Computed values

Crystal	Symmetry	System	Theory	Result
Nb2Mg4O9	P6_3/m, #176	-	GW (G0W0 from r²SCAN)	calculated direct gap Eg,dir 6.278 eV
Al12NiCo	P-1, #2	uniaxial [001] strain of +1.2%	DFT-PBEsol	calculated E_gap 0.00 eV